Within PBEsol, cubic PbZrO3 [Pm-3m] (started as Pmmm) (remark: doubtful: it includes the strain energy of another functional's geometry) is found to have an E − E(I4/m) of -11.20 meV/atom.
cubic perovskite O3PbTi (Pmmm initial structure) was studied in LDA (VWN) (remark: doubtful: it includes the strain energy of another functional's geometry), where its E − E(I4/m) equals -15.34 meV/atom.